Calculated properties

- rutile (TiO$_{2}$), Pd dopant on a Ti site, charge +1, spin 1/2, about C1 symmetry, nucleus: Ti with 6 O at 1.89 to 2.04 Å, 4.57 Å from the atom with the most spin: HSE06 (remark: a lower, rearranged state exists) net spin on the atom (in its Voronoi cell) 0.000 electrons
- β-Ga$_{2}$O$_{3}$ (C2/m, No. 12), Cl dopant on an O site next to a Li dopant on a Ga site, charge +1, spin 1, on the Ga site with 4 O at a mean 1.84 Å and the O site with 3 Ga at a mean 1.91 Å, about Cs symmetry, nucleus: Ga with 4 O at 1.82 to 1.89 Å, 1.89 Å from the atom with the most spin, mean of 2 alike: PBEsol on HSE06 geometries net spin on the atom (in its Voronoi cell) -0.003 electrons
- amorphous indium gallium zinc oxide with an atomic ratio of In:Ga:Zn = 1:3:2, In atom (with a share of the trapped electrons; neighbours O at 2.28, 2.30, 2.31 and 2.40 Å; nearest metal Ga at 2.81 Å; 3.18 Å from the defect) at interstitial H (charge -1; as a hydroxyl; nearest metals Zn at 2.7 Å, Ga at 2.7 Å, Ga at 2.9 Å, In at 2.9 Å and Ga at 3.2 Å): LAK on r2SCAN geometries (remark: such values missed their lab check, which had only other elements; a learned potential made the glass; metals trap two of the electrons, and in HSE06 such forms are almost never as stable as charge +1) quadrupole coupling C_Q of ¹¹⁵In -181 MHz, field-gradient asymmetry η 0.18
- gaseous Sn(MeCp)2, name: bis(methylcyclopentadienyl)tin: ωB97M-V//ωB97X-D3(BJ) change in the cation's energy on relaxing from the neutral's geometry (the cation is rearranged) -0.74 eV
- amorphous indium gallium zinc oxide with an atomic ratio of In:Ga:Zn = 2:1:3, O atom (bonded to 1 Ga and 3 Zn; 3.12 Å from the defect) at an O vacancy holding one H (charge -1; as H on metal; the missing O was bonded to 2 In and 1 Ga; nearest metals In at 1.9 Å, Ga at 1.9 Å, In at 2.4 Å, Zn at 2.6 Å and Zn at 3.3 Å): HSE06 on r2SCAN geometries (remark: such values missed their lab check; a learned potential made the glass; it may ionize in a larger cell; metals trap two of the electrons, and in HSE06 such forms are almost never as stable as charge +1) quadrupole coupling C_Q of ¹⁷O -3.36 MHz
- Al(CH3CH(CH2)CH3)3 adsorbed on Al-terminated RuAl(100) precovered with 22.3 Ru per nm², 1.61 nm² cell: optB88-vdW//rev-vdW-DF2 (remark: the same calculation in rev-vdW-DF2 missed its lab check on clean surfaces; a bond is so stretched that an adsorbate may be little more than its pieces; an adsorbed state may be short-lived; it may split as it lands; the search may have missed a lower arrangement of the layer) adsorption energy (negative if bound) -4.05 eV, change in adsorption energy from the clean surface (positive if weaker) -2.28 eV
- wurtzite ZnO, Os dopant on a Zn site, net spin 2 μB at charge +2 and 3 μB at charge +1, in a metastable form at charge +2: HSE06 + one-dimensional multiphonon theory (remark: a lower electronic state was found; the spin is unsure; from an extrapolated curve; other routes probably dominate; such values missed their lab check badly, and real capture can be far faster) direct multiphonon capture cross-section at 300 K (electron capture at charge +2) 7e-15 cm², direct multiphonon capture cross-section at 150 K (electron capture at charge +2) 3.8e-16 cm², direct multiphonon capture cross-section at 450 K (electron capture at charge +2) 1.9e-14 cm², direct multiphonon capture coefficient at 300 K (electron capture at charge +2) 1.6e-07 cm³/s, activation energy of the capture cross-section near 300 K (electron capture at charge +2) 0.08 eV
- hafnon (HfSiO$_{4}$), Al dopant on a Si site next to a vacant O site, charge 0, spin 1/2, about Cs symmetry, nucleus: Hf with 7 O at 2.06 to 2.21 Å, 3.05 Å from the atom with the most spin: HSE06 net spin on the atom (in its Voronoi cell) 0.089 electrons, net s spin on the atom (in its PAW sphere) 0.001 electrons, net p spin on the atom (in its PAW sphere) 0.002 electrons, net d spin on the atom (in its PAW sphere) 0.046 electrons
- AlSb (F-43m), Ir on Al's site: r2SCAN+rVV10 distance from the Ir atom to its nearest neighbour, Sb (charge -1) 2.56 Å, displacement of the Ir atom from the lattice site (charge -1) 0.21 Å
- RhCl(PF3) + HBr → RhHBrCl(PF3) (gas phase, oxidative addition): ωB97X-D3(BJ) Hirshfeld charge on the Rh in the first reactant 0.35 e, Br-H distance (reacting bond in the second reactant) 1.42 Å, Br-H Mayer bond order (reacting bond in the second reactant) 0.99, Hirshfeld charge on the Br in the second reactant -0.10 e
- tetragonal (P42/nmc) Hf0.25Zr0.75O2 with Sr on 6.25% of the cation sites and compensating vacancies on 3.12% of the O sites, stress-free, one quasi-random Zr23Hf7Sr2O62 cell: LDA (remark: not checked against measurements; the tetragonal cell is distorted, and is tetragonal only on average; nearer to cubic than to tetragonal) theoretical band gap (counting any defect levels) 3.96 eV
- otherwise clean GaAs(001)-c(4×4)α, reaction CH3* + H* → CH4(g) (recombinative desorption) at the two atoms of one dimer (Ga-CH3 and As-H), the dimer is the middle one of its block, 1.28 nm² cell: HSE06-D3(BJ)//r2SCAN+rVV10 (remark: r2SCAN+rVV10 missed its lab check on barriers; the surface rearranged as it relaxed) activation barrier 1.58 eV, reverse barrier (from the adsorbed products) 1.95 eV
- amorphous In-Zn-O with In:Zn = 2:1, O atom (bonded to 3 In and 1 Zn; 3.73 Å from the defect) at an O vacancy holding one H (charge +1; as H on metal; the missing O was bonded to 2 In and 2 Zn; nearest metals Zn at 1.8 Å, Zn at 2.0 Å, In at 2.1 Å, In at 3.0 Å and In at 3.7 Å): r2SCAN (remark: not checked against measurements; a learned potential made the glass; includes a lasting rearrangement of the glass; without the cell's charged background, about 0.2 eV higher per unit of positive charge; with the core hole its sign may differ) initial-state O 1s binding-energy shift (relative to its element's mean in the defect-free film) -0.41 eV, initial-state O 1s binding-energy shift (relative to the same atom without the defect) -0.07 eV
- the product complex of the gas-phase silylation ReCl5 + Si2H6 → Re(SiH3)Cl4 + SiH3Cl, triplet: ωB97X-V Re-Cl distance (bond that the reaction breaks) 3.95 Å, Re-Cl Mayer bond order (bond that the reaction breaks) 0.00, Si-Si distance (bond that the reaction breaks) 3.68 Å, Si-Si Mayer bond order (bond that the reaction breaks) 0.00, Re-Si distance (bond that the reaction forms) 2.35 Å, Re-Si Mayer bond order (bond that the reaction forms) 1.11
- fluorinated MgO(111), with 13.1 F per nm², 1.22 nm² cell: r2SCAN+rVV10 highest occupied level of the slab (relative to vacuum) -8.13 eV, lowest unoccupied level of the slab (relative to vacuum) -1.89 eV
- surface-bound Al(N(CH$_{3}$)$_{2}$)F$_{2}$ on NiAl (100), Al-terminated: detailed balance with unit sticking on r2SCAN+rVV10//rev-vdW-DF2 (remark: the same calculation in rev-vdW-DF2 missed its lab check on binding energies) log10 of the desorption rate constant in s⁻¹ (200 °C) -17.0, log10 of the desorption rate constant in s⁻¹ (300 °C) -10.9, log10 of the desorption rate constant in s⁻¹ (400 °C) -6.6
- polar orthorhombic Hf$_{0.5}$Zr$_{0.5}$O$_{2}$ (space group Pca2_1) with 3.12% of the cations replaced by Ga and 1.56% of the anions replaced by F, stress-free, one quasi-random Zr16Hf15GaO63F cell: HSE06 (remark: not checked against measurements) lattice constant a 5.263 Å, lattice constant b 5.041 Å, lattice constant c 5.070 Å
- Pt diffusion along the Σ5 (210)[001] symmetric tilt grain boundary in fcc Ir: RPBE (remark: the same calculation in r2SCAN missed its lab check) migration barrier of the pair of substitutional Pt and a vacancy on Ir sites (along [001]) 1.59 eV, migration barrier of the pair of substitutional Pt and a vacancy on Ir sites (along [1-20]) 1.72 eV, migration barrier of the Pt interstitial or interstitialcy (along [001]) 1.43 eV, migration barrier of the Pt interstitial or interstitialcy (along [1-20]) 1.94 eV
- one He atom on free-standing graphene with a divacancy whose 4 rim atoms each carry one H: RPBE-D3(0) on r2SCAN+rVV10 geometries (remark: r2SCAN+rVV10 missed its lab check on the few such cases measured; partly strain, at r2SCAN+rVV10's lattice constant) energy relative to the free gas (at the transition state for passing through) 1.80 eV, barrier to pass through the sheet from its physisorption well 1.83 eV
- monoclinic HfO2 (P21/c), Mg on Hf's site next to interstitial Li, charge 0, spin 1/2, about C1 symmetry, nucleus: O with 1 Li at 2.01 Å, 2 Hf at 2.03 to 2.13 Å and 1 Mg at 2.07 Å, 2.68 Å from the atom with the most spin: HSE06 (remark: this charge is never the stable one; the sign means little, as η is near 1) quadrupole coupling eQVzz/h of ¹⁷O -0.90 MHz, field-gradient asymmetry η 0.94
- amorphous indium gallium zinc oxide with an atomic ratio of In:Ga:Zn = 10:1:1, In atom (bonded to 6 O; 2.70 Å from the defect) at an O vacancy holding two H (charge +2; as one H on metal and a hydroxyl; the missing O was bonded to 2 Ga and 1 Zn; nearest metals Ga at 1.8 Å, Zn at 1.9 Å, Ga at 2.8 Å, Ga at 3.2 Å and In at 3.5 Å): LAK on r2SCAN geometries (remark: such values missed their lab check, which had only other elements; a learned potential made the glass) quadrupole coupling C_Q of ¹¹⁵In -376 MHz
- near-interfacial V_Si center in an Al$_{2}$O$_{3}$-on-Si(001) stack, 4.6 Å into the Si from interface 2, the lower (001) face of Si against Al2O3, at a site bonded to 4 Si: r2SCAN (remark: one site in one model; a nearby site is lower; a lower state of another sort isn't counted; not converged with the cell's size; the same calculation in HSE06 missed its lab check) effective correlation energy U (charge -1) -0.01 eV
- bixbyite In2O3 (Ia-3), N on O's site next to a vacancy of In, charge 0, C1 symmetry, local vibrational mode: the highest of 2, mainly a stretch of O-N: RPBE at r2SCAN's lattice (remark: its lab check passed, but had no case like this) harmonic wavenumber 1433 cm-1
- Pt(111)/wz-Al$_{0.67}$Sc$_{0.33}$N(0001)/Pt(111) heterostructure under short-circuit conditions, 8 cation planes thick, ordered alloy with zigzag chains of the rarer cation, fcc Pt strained to fit the film, abrupt single-domain model, with Nb in place of the metal of the electrode's first plane at its top interface, polarized away from the top interface: r2SCAN+rVV10 (remark: not checked against measurements; an electrode reconstructed) shift of the top interface's electron barrier from the unmodified interface's -1.04 eV
- bare Ru(10$\bar{1}$0) surface, recoil ejection of Ru from the surface, kick along the outward normal to the Ru atom, which has 10 Ru-Ru bonds to the surface and lies 0.68 Å below the highest atom, 0.92 nm² cell at 0 K, one trajectory after a recoil of 8.884 eV: r2SCAN molecular dynamics force pulling the Ru back (at 109.38 fs) 2.01 eV/Å, force pulling the Ru back (at 139.52 fs) 1.28 eV/Å, force pulling the Ru back (at 175.38 fs) 0.74 eV/Å, force pulling the Ru back (at 223.38 fs) 0.29 eV/Å
- polar Pca2₁ phase of HfO$_{2}$ with 6.25 cat.% Si and 6.25 cat.% Ti, stress-free, one quasi-random Hf28Si2Ti2O64 cell, uniform polarization reversal through the tetragonal structure: r2SCAN+rVV10 (remark: the polar phase is strongly distorted; the tetragonal structure is distorted) mean travel of the anions relative to the cations 0.366 Å, effective charge of an anion over its travel -1.90 e
- zircon (ZrSiO$_{4}$), Al dopant on a Si site next to a P dopant on a Si site, charge 0, atom: P with 4 O at 1.54 Å, part of the defect: HSE06 ΔSCF on r2SCAN geometries (remark: such values missed their lab check, which had only other elements) core-level P 2p binding-energy shift (relative to P on Si's site at charge +1) -0.28 eV
- a Zn vacancy near the interface of amorphous HfO2 on amorphous InGaZn4O7, 2.2 Å into the amorphous InGaZn4O7 from interface 1: HISS (remark: one site in one model; the defect moves or rebonds away from this site; includes a wider rearrangement of the stack; a lower state of another sort isn't counted; the same calculation in HSE06 missed its lab check) transition level above valence band of amorphous InGaZn4O7 (+2/+1) 1.89 eV, transition level above valence band of amorphous InGaZn4O7 (+1/-2) 1.83 eV
- HfZrO4 (Pc), Rh on Hf's site, net spin 1 μB at charge 0 and 0 μB at charge -1: HISS + one-dimensional multiphonon theory with HSE06 coupling (remark: the host also self-traps holes; from an extrapolated curve; other routes probably dominate; depends on where the coupling is taken; such values missed their lab check badly, and real capture can be far faster) direct multiphonon capture cross-section at 300 K (hole capture at charge -1) 5.8e-19 cm²
- SiO$_{2}$(101) (α-cristobalite, 4.9 single silanols/nm²), reaction O-H* + [Cu(iPr-amd)]2 → O-Cu2(iPr-amd)* + HiPr-amd (first ligand exchange; iPr-amd = N,N'-diisopropylacetamidinato), 1.63 nm² cell: HSE06-D3(BJ)//r2SCAN+rVV10 lowest unoccupied level of the slab (after the step, with any gaseous product gone, relative to vacuum) -0.75 eV
- Cl_O in amorphous In-Ga-Zn-O (In:Ga:Zn = 1:4:1), at an O site originally bonded to Ga at 1.85 Å, Ga at 1.90 Å, Ga at 2.13 Å, Zn at 2.20 Å: HISS (remark: a learned potential made the glass; not checked against measurements; one site in one model) Fermi level, counted upwards from the conduction band minimum, at which the ion takes two electrons and parts into a neutral O vacancy and a distant ion (charge +1) -0.27 eV
- CoSi (P213), randomly placed interstitial C atoms, 6.2 per 100 lattice sites, begun with parallel moments: PBEsol (remark: the interstitials may not be on their most stable site; a cell changed shape, which a film might not allow; not fully relaxed) shortest distance from C to the nearest C 2.49 Å, shortest distance from C to the nearest Co 1.82 Å, shortest distance from C to the nearest Si 1.79 Å, shortest distance from Co to the nearest Co 2.33 Å, shortest distance from Co to the nearest Si 2.12 Å, shortest distance from Si to the nearest Si 2.45 Å